At the WC level, K2CdSiTe4 (I-42m) (+3.6% shear strain between [110] and [001]) shows a theoretical direct band gap of 0.974 eV. At the PBEsol+D3(BJ) level, MgCd2HgS4 (I-42m) (+1% biaxial strain in the (001) plane) shows a theoretical direct band gap of 0.994 eV. At the r2SCAN+rVV10 level, ordered MoSe0.25Te1.75 (Cm) shows a theoretical direct band gap of 0.988 eV. At the DFT-r2SCAN level, LaAuS2 (P21/m) shows a theoretical direct band gap of 1.670 eV. According to DFT-r2SCAN, Sr2ScTaO6 (P4/mmm) has a theoretical direct band gap of 3.405 eV. At the DFT-PBEsol level, rutile tin(IV) oxide (-0.75% biaxial strain in the (100) plane) shows a theoretical direct band gap of 0.963 eV. When unstrained SnO2 (rutile, P42/mnm) is measured, the band gap is 3.7 eV. According to HSEsol, Cu2InGaSe4 (I-42m) has a theoretical direct band gap of 0.866 eV. According to DD-RSH-CAM+SOC, RbKAlF5 (Pmmm) (+3% shear strain between [010] and [100]) has a theoretical direct band gap of 13.51 eV.